DFT results

crystal  symmetry  theory  mean distance d_avg of the 12 nearest atoms from the Au site [Å]
Au₂Al  C2/m, no. 12  r²SCAN  2.944
MoAu2  C2/c  PBEsol  2.846
Au₅In  C2/m, no. 12  PBEsol  2.921
Ti₂Au₃  C2/m, no. 12  r²SCAN  2.884